Calculations on the LaxY1−xLuO3 (x = 0.5)/LaScO3 heterojunction, strained to Ba0.5Sr0.5Zr0.5Sn0.5O3 (001) with a dielectric-dependent hybrid + spin-orbit coupling (remark: this method failed a lab check: barrier for electrons) yield a conduction band offset of LaScO3 with respect to La0.5Y0.5LuO3 of -0.748 eV.
Calculations on the HgxMg1−xS (x = 0.125)/CdxMg1−xS (x = 0.125) heterojunction, strained to MgS (001) with HSE06 + spin-orbit coupling yield a conduction band offset of Cd0.125Mg0.875S with respect to Hg0.125Mg0.875S of 0.427 eV, a valence band offset of Hg0.125Mg0.875S with respect to Cd0.125Mg0.875S of 0.208 eV, a theoretical band gap E_g of Hg0.125Mg0.875S of 3.41 eV and a theoretical band gap E_g of Cd0.125Mg0.875S of 4.05 eV.
Calculations on Si0.8125Ge0.1875/Si0.0625Ge0.9375 on Si0.8125Ge0.1875(001) with HSE06 + spin-orbit coupling yield a conduction band offset of Si0.0625Ge0.9375 with respect to Si0.8125Ge0.1875 of 0.332 eV, a valence band offset of Si0.8125Ge0.1875 with respect to Si0.0625Ge0.9375 of -0.778 eV, a theoretical band gap E_g of Si0.8125Ge0.1875 of 1.04 eV and a theoretical band gap E_g of Si0.0625Ge0.9375 of 0.591 eV.
With HSE06 + spin-orbit coupling, we obtain for the In0.9375Ga0.0625As0.9375Sb0.0625/In0.75Al0.25As0.5Sb0.5 heterojunction, strained to InAs (001) a conduction band offset of In0.75Al0.25As0.5Sb0.5 with respect to In0.9375Ga0.0625As0.9375Sb0.0625 of 0.625 eV, a valence band offset of In0.9375Ga0.0625As0.9375Sb0.0625 with respect to In0.75Al0.25As0.5Sb0.5 of -0.267 eV, a theoretical band gap E_g of In0.9375Ga0.0625As0.9375Sb0.0625 of 0.202 eV and a theoretical band gap E_g of In0.75Al0.25As0.5Sb0.5 of 0.560 eV.
With HSE06 + spin-orbit coupling, we obtain for the In0.9375Ga0.0625P0.4375Sb0.5625/InP1−xSbx (x = 0.125) heterojunction, strained to GaSb (001) a conduction band offset of InP0.875Sb0.125 with respect to In0.9375Ga0.0625P0.4375Sb0.5625 of -0.136 eV, a valence band offset of In0.9375Ga0.0625P0.4375Sb0.5625 with respect to InP0.875Sb0.125 of 0.438 eV, a theoretical band gap E_g of In0.9375Ga0.0625P0.4375Sb0.5625 of 0.394 eV and a theoretical band gap E_g of InP0.875Sb0.125 of 0.696 eV.
With HSE06 + spin-orbit coupling, we obtain for the In0.1875Al0.125Ga0.6875As0.875P0.125/In0.125Al0.8125Ga0.0625As heterojunction, strained to In0.25Al0.75As (001) a conduction band offset of In0.125Al0.8125Ga0.0625As with respect to In0.1875Al0.125Ga0.6875As0.875P0.125 of 0.354 eV, a valence band offset of In0.1875Al0.125Ga0.6875As0.875P0.125 with respect to In0.125Al0.8125Ga0.0625As of 0.340 eV, a theoretical band gap E_g of In0.1875Al0.125Ga0.6875As0.875P0.125 of 1.17 eV and a theoretical band gap E_g of In0.125Al0.8125Ga0.0625As of 1.87 eV.
Calculations on the GaAs/GaAs1−xSbx (x = 0.1875) heterojunction, strained to AlAs0.875P0.125 (001) with HSE06 + spin-orbit coupling yield a conduction band offset of GaAs0.8125Sb0.1875 with respect to GaAs of -0.0104 eV, a valence band offset of GaAs with respect to GaAs0.8125Sb0.1875 of -0.308 eV, a theoretical band gap E_g of GaAs of 1.31 eV and a theoretical band gap E_g of GaAs0.8125Sb0.1875 of 0.996 eV.
With HSE06 + spin-orbit coupling, we obtain for the InxAl1−xSb (x = 0.5)/AlSb heterojunction, strained to In0.5Al0.5Sb (001) a conduction band offset of AlSb with respect to In0.5Al0.5Sb of 0.0682 eV, a valence band offset of In0.5Al0.5Sb with respect to AlSb of 0.108 eV, a theoretical band gap E_g of In0.5Al0.5Sb of 1.01 eV and a theoretical band gap E_g of AlSb of 1.18 eV.
Calculations on the InxGa1−xP (x = 0.5625)/InP heterojunction, strained to InP (001) with HSE06 + spin-orbit coupling yield a conduction band offset of InP with respect to In0.5625Ga0.4375P of -0.159 eV, a valence band offset of In0.5625Ga0.4375P with respect to InP of 0.183 eV, a theoretical band gap E_g of In0.5625Ga0.4375P of 1.36 eV and a theoretical band gap E_g of InP of 1.38 eV.
With HSE06 + spin-orbit coupling, we obtain for the InAs1−xPx (x = 0.5625)/InP heterojunction, strained to InP (001) a conduction band offset of InP with respect to InAs0.4375P0.5625 of 0.199 eV, a valence band offset of InAs0.4375P0.5625 with respect to InP of 0.289 eV, a theoretical band gap E_g of InAs0.4375P0.5625 of 0.896 eV and a theoretical band gap E_g of InP of 1.38 eV.
Experiment gives the interface of GaSb with AlSb a conduction band offset of 0.51 eV (in size, (100) face, AlSb on GaSb(100), photoemission) and a valence band offset of 0.4 eV (in size, superlattice, photoemission). Calculations on AlSb/GaSb on AlP0.125Sb0.875(001) with HSE06 + spin-orbit coupling yield a conduction band offset of GaSb with respect to AlSb of -0.340 eV, a valence band offset of AlSb with respect to GaSb of -0.453 eV, a theoretical band gap E_g of AlSb of 1.40 eV and a theoretical band gap E_g of GaSb of 0.612 eV.
Calculations on GaAs/In0.25Ga0.75As0.625P0.375 on GaAs(001) with HSE06 + spin-orbit coupling yield a conduction band offset of In0.25Ga0.75As0.625P0.375 with respect to GaAs of -0.0282 eV, a valence band offset of GaAs with respect to In0.25Ga0.75As0.625P0.375 of 0.104 eV, a theoretical band gap E_g of GaAs of 1.30 eV and a theoretical band gap E_g of In0.25Ga0.75As0.625P0.375 of 1.38 eV.